HSE06 predicts that YScInN3 (P2/m) has a ΔE_f of -1.2 eV per atom.

HSE03 gives TiTaSnSe6 (P3m1) (on the lattice of HfTaSnSe6) a computed bandgap energy of 0.0 eV.